Computed values

Calculations on Ta₂Ti₃Mn (space group R3̄m) with HSE yield an elastic stiffness constant C33 of 292.0 GPa, an elastic stiffness constant C44 of 75.94 GPa, a νH of 0.291, a vL (polycrystal) of 5.378 km s⁻¹, a transverse elastic wave velocity in the polycrystal of 2.919 km s⁻¹ and a θD from the mean sound velocity of 385.2 K. Calculations on SrGa₅ (space group P6/mmm) with GGA-PBEsol yield an elastic stiffness constant C33 of 79.30 GPa, an elastic stiffness constant C44 of 27.80 GPa, a directionally averaged bare plasma frequency of 6.842 eV, an in-plane Drude plasma frequency of 7.791 eV, an ωp ∥ c of 4.366 eV and a directionally averaged resistivity–mean free path product of 10.26 10⁻¹⁶ Ω m². Calculations on delafossite AgAlO₂ (space group R3̄m) (at 12 GPa) with r²SCAN yield an elastic stiffness constant C33 of 631.6 GPa, an elastic stiffness constant C44 of 6.45 GPa and a νH of 0.380. Calculations on BaCaBiF (space group P4/nmm) with GGA-PBEsol yield an elastic stiffness constant C33 of 43.57 GPa, an elastic stiffness constant C44 of 17.56 GPa, a νH of 0.289, a vL (polycrystal) of 3.115 km s⁻¹, a transverse elastic wave velocity in the polycrystal of 1.698 km s⁻¹ and a θD from the mean sound velocity of 182.5 K. With GGA-PBEsol, we obtain for ScZn₂NiB (space group P4/mmm) an elastic stiffness constant C33 of 263.5 GPa, an elastic stiffness constant C44 of 37.27 GPa, a νH of 0.382, a vL (polycrystal) of 5.287 km s⁻¹, a transverse elastic wave velocity in the polycrystal of 2.312 km s⁻¹ and a θD from the mean sound velocity of 329.3 K. With rVV10, we obtain for Sn4S3SeTe4 (space group P3m1) an elastic stiffness constant C33 of 35.18 GPa, an elastic stiffness constant C44 of 7.43 GPa and a νH of 0.370. Calculations on Sc3RuGa2Al3 (space group P-62m) with GGA-PBEsol yield an elastic stiffness constant C33 of 180.4 GPa, an elastic stiffness constant C44 of 87.14 GPa, a νH of 0.236, a vL (polycrystal) of 6.348 km s⁻¹, a transverse elastic wave velocity in the polycrystal of 3.731 km s⁻¹ and a θD from the mean sound velocity of 476.3 K. Calculations on Mg₄PdAg₂ (space group R3̄m) with GGA-PBEsol yield an elastic stiffness constant C33 of 97.00 GPa, an elastic stiffness constant C44 of 27.00 GPa, a νH of 0.317, a vL (polycrystal) of 4.365 km s⁻¹, a transverse elastic wave velocity in the polycrystal of 2.261 km s⁻¹ and a θD from the mean sound velocity of 283.3 K. With GGA-PBEsol, we obtain for CsYCdBr₆ (space group P312) an elastic stiffness constant C33 of 11.93 GPa, an elastic stiffness constant C44 of 4.86 GPa, a νH of 0.343, a vL (polycrystal) of 2.193 km s⁻¹, a transverse elastic wave velocity in the polycrystal of 1.072 km s⁻¹ and a θD from the mean sound velocity of 105.2 K. With GGA-PBEsol, we obtain for LiAgB2O4 (space group I-4) an elastic stiffness constant C33 of 254.6 GPa, an elastic stiffness constant C44 of 71.19 GPa, a νH of 0.319, a vL (polycrystal) of 7.593 km s⁻¹, a transverse elastic wave velocity in the polycrystal of 3.916 km s⁻¹ and a θD from the mean sound velocity of 640.8 K. Calculations on BaPtSnGe2 (space group I4mm) with GGA-PBEsol yield an elastic stiffness constant C33 of 128.5 GPa, an elastic stiffness constant C44 of 39.53 GPa, a directionally averaged bare plasma frequency of 4.858 eV, an in-plane Drude plasma frequency of 5.220 eV, an ωp ∥ c of 4.037 eV and a directionally averaged resistivity–mean free path product of 16.94 10⁻¹⁶ Ω m². Calculations on TiNbAl (space group P6₃/mmc) with GGA-PBEsol yield an elastic stiffness constant C33 of 315.8 GPa, an elastic stiffness constant C44 of 66.97 GPa, a νH of 0.267, a vL (polycrystal) of 6.710 km s⁻¹, a transverse elastic wave velocity in the polycrystal of 3.785 km s⁻¹ and a θD from the mean sound velocity of 494.0 K.